Simulation summary

Formula & Space group & Method & Result \\
\hline
Bi1 O3 Zn1 & P-1 & r2SCAN & elastic stiffness constant C11 207 GPa; elastic stiffness constant C12 94.7 GPa; elastic stiffness constant C13 63.9 GPa; elastic stiffness constant C22 204 GPa; elastic stiffness constant C23 87.6 GPa; elastic stiffness constant C33 121 GPa \\
Co1 Rh5 W2 & Amm2 & r2SCAN & Vzz(Co) -1.55 ×10²¹ V/m²; ηQ(Co) 0.96; Co NQCC (absolute value) 15.8 MHz; maximum cobalt nuclear quadrupole resonance (NQR) frequency 3.04 MHz \\
Ca3 Hg2 & P4/mbm & r2SCAN & imaginary part of the interband dielectric function at 3 eV 1.7; imaginary part of the interband dielectric function at 5 eV 4.1 \\
Ca2Ir2Si & C2/c & r2SCAN & Vzz(Ca) 4.89 ×10²¹ V/m²; ηQ(Ca) 0.84; Ca NQCC (absolute value) 4.83 MHz; maximum calcium nuclear quadrupole resonance (NQR) frequency 0.956 MHz; Vzz(Si) -4.65 ×10²¹ V/m²; ηQ(Si) 0.58 \\
Y6AsO12 & R-3 & r2SCAN & 2p orbital population per O atom (occupied states) 4.9; O 2p-band center vs. EF (occupied states) -1.77 eV \\
Au2 Ba5 Ir1 & C2/c & r2SCAN & average net Bader charge per Ba atom 1.01 e; average net Bader charge per Ir atom -1.90 e; average net Bader charge per Au atom -1.58 e \\
Y8C3NSe3 & R-3m & r2SCAN & mean Y Bader volume 16.3 Å^3; mean C Bader volume 21.4 Å^3; mean N Bader volume 18.6 Å^3; mean Se Bader volume 30.4 Å^3 \\
ZrNi8Au3 & R3m & r2SCAN & 4d orbital population per Zr atom (occupied states) 3.2; Zr 4d-band center vs. EF (occupied states) -3.05 eV; 3d orbital population per Ni atom (occupied states) 8.9; Ni 3d-band center vs. EF (occupied states) -1.82 eV; 5d orbital population per Au atom (occupied states) 9.7; Au 5d-band center vs. EF (occupied states) -4.88 eV \\